Calculated properties

Within r2SCAN on HSE06 geometries, Ge on Al's site next to S on N's site in wurtzite AlN (space group P63mc) (charge -1, spin 1/2, about Cs symmetry, nucleus: Al with 4 N at 1.86 to 1.91 Å, 3.18 Å from the atom with the most spin, mean of 2 alike) is found to have a ²⁷Al C_Q of -3.24 MHz and a ∫(ρ↑ − ρ↓) dV over the atom's Voronoi cell of 0.006 electrons.